crystal & symmetry & theory & result \\
\hline
tetragonal Pb1 S5 Sr4 & I4/mmm & optB86b-vdW & hole mass (harmonic mean over directions) 0.251 m_e \\
hexagonal Al1 Cu2 Hf1 & P6$_3$/mmc & TM & density of states within about 0.4 eV of the Fermi level 0.358 states/eV per atom \\